| crystal | symmetry | system | method | lattice thermal conductivity (LTC) along the highest-LTC direction, HSE06-BTE, 500 K [W/(m K)] | isotropic average of κ$_l$ at 500 K in the absence of isotopic disorder (HSE06 Boltzmann transport calculation) [W/(m K)] | 4ph share of the total scattering rate of heat-carrying phonons at 500 K (HSE06 phonon BTE) [%] | phonon MFP at 50% of cumulative κ$_L$ at 500 K from the HSE06 Boltzmann transport equation [nm] | κ$_L$ along a at 500 K (HSE06, BTE) [W/(m K)] | lattice contribution to the thermal conductivity along b at 500 K (Boltzmann transport, HSE06 hybrid functional) [W/(m K)] |
|---|---|---|---|---|---|---|---|---|---|
| Mg$_2$GaAsN$_4$ | Pmn2$_1$ | temperature: 500 | HSE | 36.12 | 32.44 | 3.8 | 144.5 | 36.12 | 24.15 |